| crystal | space group | case | functional | remark | result |
|---|---|---|---|---|---|
| KNa2NbS4 | P-421c | - | r²SCAN+rVV10 | - | computed VBM–CBM gap 2.31 eV |
| MoB4 | P63/mmc | (10-11) surface | r²SCAN+rVV10 | - | workfunction 5.15 eV |
| Ga3Al2O6(AsO4) | C2/m | - | r²SCAN+rVV10 | - | energy separation to the next conduction band at the CBM 1.83 eV; closest approach in energy of the top valence band to the next lower band around the VBM 0.00 eV; m_h* along the lightest direction 2.80 m_e; largest principal effective mass of holes 16.76 m_e; abs(E_v↑ − E_v↓) 0.00 eV; vertical energy spacing from the valence band edge to the next band below 0.06 eV |
| CaMgGeO4 | Pnma | - | DFT (r2SCAN) | - | bulk modulus K 105 GPa |
| Tl2CuVSe4 | Fddd | (001) surface | r²SCAN+rVV10 | - | E_vac − E_VBM 5.04 eV |
| Mo4GaAlB4 | P2/c | - | DFT (r2SCAN) | - | volume 11.1 A^3/atom |
| Y9CN5F6 | Cm | - | DFT (r2SCAN) | - | bulk modulus K 126 GPa |
| Ir2Si (013) | Pnma | - | DFT (r2SCAN) | - | E_surf 2.13 J/m2 |
| ZnFe7Si4O16 (010) | P21/c | - | r²SCAN+U | - | cation-site H2O adsorption energy -1.07 eV; cation-site NH3 adsorption energy -1.28 eV; cation-site adsorption energy of H2O relative to that of NH3 0.21 eV |
| TaRu2 | P63/mmc | - | DFT (r2SCAN) | - | ρ 14.16 g/cm³; E_coh 6.80 eV per atom; DOS at the Fermi level 0.871 per eV per atom |
| V2O5 (divanadium pentoxide) | I4/m | - | r²SCAN+D4 | with most of the surface rearranged | fraction of the Wulff shape covered by the predominant {hkl} family 80 %; equilibrium crystal shape (ECS) flatness 1; elongation of the crystal's equilibrium form 2.38; sphericity (Wulff construction) 0.78; energy of formation of a 5 nm nanocrystal -2.426 eV per atom |
| Hf2Ta2Cu2Ge2Si4SeS | P4mm | - | DFT (r2SCAN) | - | bulk modulus K 145 GPa |
| NaTa2Si4N8 | Pnnm | - | DFT (r2SCAN) | - | volume 11.1 A^3/atom |
| BaHgS2 | I4/mcm | - | DD-r²SCANH with spin-orbit coupling | - | computed VBM–CBM gap 2.97 eV |
| Na3NiAg2Sn3 | P-62m | - | DFT (r2SCAN) | - | volume 21.7 A^3/atom |
| ScNi3Cu2 (10-10) | P63mc | spin polarisation off | DFT (r2SCAN) | - | E_surf 1.97 J/m2 |
| KSrSiTe3 | C2/m | (001) surface | DFT (r2SCAN) | - | E_surf 0.21 J/m2 |
| Ca2RuO4 (dicalcium ruthenate) | P21/c | - | DFT (r2SCAN) | - | elongation of the crystal's equilibrium form 1.04; equilibrium crystal shape (ECS) flatness 1.16; fraction of the Wulff shape covered by the predominant {hkl} family 30 %; average surface energy of the equilibrium crystal shape 1.14 J/m2; energy of formation of a 5 nm nanocrystal -2.260 eV per atom; sphericity (Wulff construction) 0.91 |
| Ca9As2Se6 | P-31m | - | DFT (r2SCAN) | - | shear modulus 28 GPa; Young's modulus E 69 GPa |
| Sc5O6 | C2/m | - | DFT (r2SCAN) | - | computed VBM–CBM gap 0.00 eV |
| Cd3BeTe4 | P-43m | - | hybrid DFT (HSE06) | - | computed minimum direct energy gap 2.10 eV |
| LaBiO3 (100) | Pnma | - | DFT (r2SCAN) | - | E_vac − E_VBM 4.03 eV |
| PrAlO3 | Imma | (130) surface | DFT (r2SCAN) | - | E_surf 1.70 J/m2 |
| CuPt-ordered GaAs0.5P0.5 (01-15) | - | - | DFT (r2SCAN) | may be polar | E_surf 1.05 J/m2 |